r2SCAN+rVV10 gives MgHg₂Br₆ in C2/m a computed smallest direct band-gap energy Eg,dir of 2.70 eV and a computed band gap including spin-orbit coupling of 2.39 eV.
r2SCAN+rVV10 gives BaAuSn₂As in Cmcm an ε′(633 nm) of -0.45 and a dielectric loss factor ε″ at 633 nm wavelength of 18.
r2SCAN meta-GGA gives NaTlReF6 in P-31c a number of electrons in occupied 6s states per Tl atom of 1.9, a DOS-weighted average of E − E_VBM over occupied Tl 6s states of -3.36 eV, a number of electrons in occupied 6p states per Tl atom of 0.3, a DOS-weighted average of E − E_VBM over occupied Tl 6p states of -5.38 eV, a number of electrons in occupied 5d states per Re atom of 4.4 and a DOS-weighted average of E − E_VBM over occupied Re 5d states of -3.40 eV.
r2SCAN meta-GGA gives LaAcNi₂Sb₂ in P3̄m1 an imaginary part of the interband dielectric function at 0.5 eV of 4.7, an imaginary part of the interband dielectric function at 0.75 eV of 19, an imaginary part of the interband dielectric function at 1 eV of 24, an imaginary part of the interband dielectric function at 1.25 eV of 20, an imaginary part of the interband dielectric function at 1.5 eV of 16 and an imaginary part of the interband dielectric function at 2 eV of 13.